{"formula": "Ca1 La2 P6 Ru6", "sg": "Immm", "xc": "DFT-r2SCAN", "volume [Å^3/atom]": 17.4}
{"formula": "In1 Pd1 Zn1", "sg": "Cmcm", "xc": "DFT-r2SCAN", "bulk resistivity at room temperature [uOhm cm]": 12.4}